formula & symmetry & theory & result \\
\hline
Ga$_{7}$CuCa$_{2}$ & No. 115 & r2SCAN & magnitude of C$_{Q}$(Cu) 11.9 MHz; frequency of the uppermost Cu NQR line 5.97 MHz \\
HgGeS & P3m1 & r2SCAN+rVV10 & magnitude of C$_{Q}$(S) 4.02 MHz; frequency of the uppermost S NQR line 2.01 MHz \\
IrRhVTa & No. 119 & r2SCAN & magnitude of C$_{Q}$(V) 0.474 MHz; frequency of the uppermost V NQR line 0.093 MHz; EFG tensor eigenvalue V$_{zz}$ for Rh 3.05 ×10²¹ V/m²; Rh-site field-gradient asymmetry parameter 0.06 \\
MoScC$_{2}$ & No. 194 & r2SCAN & magnitude of C$_{Q}$(Mo) 2.26 MHz; frequency of the uppermost Mo NQR line 0.679 MHz; EFG tensor eigenvalue V$_{zz}$ for C 0.79 ×10²¹ V/m²; C-site field-gradient asymmetry parameter 0.00 \\
CrBiBO$_{5}$ & No. 15 & r2SCAN+U & magnitude of C$_{Q}$(Cr) 32.6 MHz; frequency of the uppermost Cr NQR line 17.0 MHz; EFG tensor eigenvalue V$_{zz}$ for B 0.16 ×10²¹ V/m²; B-site field-gradient asymmetry parameter 0.03; magnitude of C$_{Q}$(B) 0.160 MHz; frequency of the uppermost B NQR line 0.080 MHz \\
C$_{22}$H$_{28}$MgN$_{2}$O$_{10}$ & No. 2 & r2SCAN+rVV10 & magnitude of C$_{Q}$(Mg) 8.76 MHz; frequency of the uppermost Mg NQR line 2.50 MHz \\
Al$_{2}$PtLaSi & No. 107 & r2SCAN & magnitude of C$_{Q}$(Al) 11.7 MHz; frequency of the uppermost Al NQR line 3.43 MHz; EFG tensor eigenvalue V$_{zz}$ for Si -1.05 ×10²¹ V/m²; Si-site field-gradient asymmetry parameter 0.00 \\
SnZn$_{2}$Ti & No. 123 & r2SCAN & magnitude of C$_{Q}$(Zn) 12.8 MHz; frequency of the uppermost Zn NQR line 3.55 MHz; EFG tensor eigenvalue V$_{zz}$ for Sn 16.6 ×10²¹ V/m²; Sn-site field-gradient asymmetry parameter 0.00 \\
BiZnMg$_{3}$ & No. 11 & r2SCAN & magnitude of C$_{Q}$(Bi) 274 MHz; frequency of the uppermost Bi NQR line 44.1 MHz \\
CuNiHfSi$_{2}$ & No. 119 & r2SCAN & magnitude of C$_{Q}$(Ni) 2.39 MHz; frequency of the uppermost Ni NQR line 1.19 MHz; EFG tensor eigenvalue V$_{zz}$ for Cu 1.34 ×10²¹ V/m²; Cu-site field-gradient asymmetry parameter 0.00; magnitude of C$_{Q}$(Cu) 7.14 MHz; frequency of the uppermost Cu NQR line 3.57 MHz \\
USr$_{2}$KSe$_{5}$ & No. 71 & r2SCAN+rVV10 & magnitude of C$_{Q}$(Sr) 28.1 MHz; frequency of the uppermost Sr NQR line 4.59 MHz \\
Pd$_{9}$Cr$_{2}$Mg & No. 123 & r2SCAN & magnitude of C$_{Q}$(Cr) 0.774 MHz; frequency of the uppermost Cr NQR line 0.387 MHz \\
AlIn$_{2}$N$_{3}$ & No. 36 & r2SCAN & magnitude of C$_{Q}$(Al) 0.587 MHz; frequency of the uppermost Al NQR line 0.172 MHz \\
Pd$_{2}$Mg$_{3}$Ba$_{2}$ & No. 12 & r2SCAN & magnitude of C$_{Q}$(Pd) 118 MHz; frequency of the uppermost Pd NQR line 31.8 MHz \\
TiLaPO & No. 129 & r2SCAN & magnitude of C$_{Q}$(Ti) 35.3 MHz; frequency of the uppermost Ti NQR line 7.57 MHz; EFG tensor eigenvalue V$_{zz}$ for P 1.02 ×10²¹ V/m²; P-site field-gradient asymmetry parameter 0.00; EFG tensor eigenvalue V$_{zz}$ for O 0.80 ×10²¹ V/m²; O-site field-gradient asymmetry parameter 0.00 \\
C14H16CuF6N8O6S2 & P-1 & r2SCAN+rVV10 & magnitude of C$_{Q}$(S) 3.57 MHz; frequency of the uppermost S NQR line 1.81 MHz \\
Co$_{2}$ScYGe$_{2}$ & No. 164 & r2SCAN & magnitude of C$_{Q}$(Ge) 25.4 MHz; frequency of the uppermost Ge NQR line 4.23 MHz \\
MoSc & No. 74 & r2SCAN & magnitude of C$_{Q}$(Mo) 0.907 MHz; frequency of the uppermost Mo NQR line 0.258 MHz \\
CoScC$_{2}$ & No. 129 & r2SCAN & magnitude of C$_{Q}$(Co) 15.1 MHz; frequency of the uppermost Co NQR line 3.23 MHz \\
AlH$_{5}$C$_{6}$OCl$_{2}$ & No. 2 & r2SCAN+rVV10 & magnitude of C$_{Q}$(O) 8.06 MHz; frequency of the uppermost O NQR line 2.29 MHz \\
Hf$_{2}$Sc$_{3}$Sb$_{3}$ & No. 193 & r2SCAN & magnitude of C$_{Q}$(Hf) 422 MHz; frequency of the uppermost Hf NQR line 90.5 MHz; EFG tensor eigenvalue V$_{zz}$ for Sb 5.18 ×10²¹ V/m²; Sb-site field-gradient asymmetry parameter 0.10; magnitude of C$_{Q}$(Sb) 68.0 MHz; frequency of the uppermost Sb NQR line 20.4 MHz \\
AlSCl & C2/m & r2SCAN+rVV10 & magnitude of C$_{Q}$(S) 5.80 MHz; frequency of the uppermost S NQR line 3.28 MHz; EFG tensor eigenvalue V$_{zz}$ for Cl 13.0 ×10²¹ V/m²; Cl-site field-gradient asymmetry parameter 0.14; magnitude of C$_{Q}$(Cl) 25.7 MHz; frequency of the uppermost Cl NQR line 12.9 MHz \\
Ba2BiInTe5 & Cmc21 & r2SCAN+rVV10 & magnitude of C$_{Q}$(In) 110 MHz; frequency of the uppermost In NQR line 16.9 MHz \\
Sn$_{4}$Pd$_{2}$Ni & No. 12 & r2SCAN & magnitude of C$_{Q}$(Pd) 90.5 MHz; frequency of the uppermost Pd NQR line 25.9 MHz \\